{"formula": "InGaSSe", "sg": "Pmn21, #31", "case": "+1% biaxial strain in the (001) plane", "xc": "GLLB-SC", "theoretical VBM–CBM gap [eV]": 2.55}
{"formula": "In5AlP5As", "sg": "P3m1, #156", "case": "on the lattice of Ga5AlP5As", "xc": "DFT-HSE06", "theoretical VBM–CBM gap [eV]": 1.38}